First-principles data

Within r2SCAN+D4, Li2(H2PO4)2·H2O (space group P1, No. 1) is found to have a net spin moment of 0.00 μB/atom. TlBi2O6 (space group P-31m) was studied in DFT (r2SCAN), where its net spin moment equals 0.00 μB/atom. Within r2SCAN+U, SrCo3O6 (space group C2/m) is found to have a net spin moment of 0.00 μB/atom. Cu2(PO4)Cl (space group P21/c, No. 14) was studied in DFT (r2SCAN) (remark: the magnetic order is undecided), where its net spin moment equals 0.00 μB/atom. Measurements on Fe2O3 (γ, defect spinel, Fd-3m) find a saturation moment per atom of 0.472 μB (4.2 K). Fe2O3 (space group C2, No. 5) was studied in DFT (PBE), where its net spin moment equals 0.50 μB/atom. LiBC2O6 (space group Pnn2, No. 34) was studied in PBE0, where its net spin moment equals 0.00 μB/atom. CsTlSnBr6 (space group P42/mmc, No. 131) was studied in HSEsol, where its net spin moment equals 0.00 μB/atom. Within DFT (PBE), MnRuAl (space group Cmmm, No. 65) is found to have a net spin moment of 0.03 μB/atom. Sr2NiFeN2 (space group P42/mnm, No. 136) was studied in DFT (r2SCAN), where its net spin moment equals 0.00 μB/atom. Within r2SCAN+rVV10, AgAu2I3 (space group C2/m, No. 12) is found to have a net spin moment of 0.00 μB/atom. AgReO4 (space group Cmcm, No. 63) was studied in DFT (r2SCAN), where its net spin moment equals 0.00 μB/atom. K3Cr4O8 (space group R-3m, No. 166) was studied in DFT (PBE), where its net spin moment equals 0.73 μB/atom.